Computed values

At the r2SCAN meta-GGA level, a (112̄0)-oriented WC-type TaN surface (film thickness 8.8 Å) shows an average nearest-neighbor distance of 2.155 Å, a film thickness measured between the outermost atomic centers of 7.183 Å and a minimum atomic pair distance r_min of 2.058 Å.

At the r2SCAN meta-GGA level, a (100)-oriented Ca₂CuF₈ surface (space group C2/m) (film thickness 13.3 Å) shows a total magnetic moment per atom of 0.09 μB per atom.

At the DFT (PBEsol) level, a (100)-oriented CuBiO₃ surface (space group Pnma) (film thickness 13.2 Å) shows an average nearest-neighbor distance of 1.939 Å, a film thickness measured between the outermost atomic centers of 11.23 Å and a minimum atomic pair distance r_min of 1.831 Å.

According to r2SCAN meta-GGA, palladium incorporated on the copper sublattice in stannite Cu₂HgSnSe₄ (space group I4̄2m) (on 1 of 8 sublattice sites) has a ΔE_sub of 0.72 eV.

At the DFT (PBEsol) level, Pt₅Ag₆ (space group C2/m) shows a lowest zone-center optical phonon frequency (negative if imaginary) of 51.07 1/cm.

At the MACE-MPA-0 (machine-learned potential) level, tetragonal Zn₂TiO₄ shows an E_form of -2.25 eV per atom. Experiment gives Zn2TiO4 (P4322) a formation enthalpy of -1649.8 kJ/mol (tetragonal, 298 K).

According to DFT (PBEsol), the (110) surface of V9Mo2 (space group C2/m) (4.0 Å film) has a surface energy γ of 3.00 J m⁻².

At the DFT-LDA level, a (110)-oriented PtAu₅Ag₄ surface (space group P4/mmm) (film thickness 8.1 Å) (remark: doubtful: it includes the strain energy of another functional's geometry) shows a surface energy γ of 1.70 J m⁻².

At the r2SCAN meta-GGA level, a (010)-oriented CaLa₂HfO₆ surface (space group P2₁/c) (film thickness 6.0 Å) shows a surface energy γ of 1.13 J m⁻².

At the r2SCAN meta-GGA level, In₅Bi (space group R32) shows a length of lattice vector a of 5.751 Å, a c of 17.43 Å, a density of 7.811 g cm⁻³, an average nearest-neighbor distance of 3.287 Å and a minimum atomic pair distance r_min of 3.253 Å.

According to DFT (PBEsol), yttrium incorporated on the scandium sublattice in ScIrCoIn (space group F4̄3m) (on 1 of 8 sublattice sites) has a length of lattice vector a of 6.301 Å, a ⟨d⟩ from the doped site to its 8 NNs of 2.784 Å and a relative change in volume per atom of 1.288 %.

According to r2SCAN meta-GGA, a (112̄0)-oriented wurtzite CdO surface (film thickness 9.1 Å) has a VBM depth below vacuum of 6.07 eV.